Calculated properties

Within OFR2, Hg2CuTi-type Ti2CoGa is found to have a density of states within about 0.2 eV of the Fermi energy of 0.723 states/eV per atom, a mean carrier speed at the Fermi energy of 1.672 10⁵ m/s, a spin polarization near the Fermi level of 98.00 % and a largest atomic spin magnetic moment of 1.164 μ_B.